First-principles data

Crystal & Case & Functional & Remark & Ge–O distance (attacked atom to leaving atom) [angstrom] & Distance of the molecule's oxygen atom from the attacked germanium atom [angstrom] & Distance of the transferred hydrogen atom from the molecule's oxygen atom [angstrom] & Leaving O–transferred H separation [angstrom] \\
\hline
amorphous GeO2 & reaction Ge-O + CH3OH → Ge-OCH3 + H-O of one molecule with one Ge-O bond, at one 1.74 Å bond picked as typical, with the attacked Ge bonded to 4 O, and the leaving O to 2 Ge at an angle of 126° to the bond, in the product & r2SCAN+rVV10 & a learned potential made the glass & 3.05 & 1.76 & 3.44 & 0.98 \\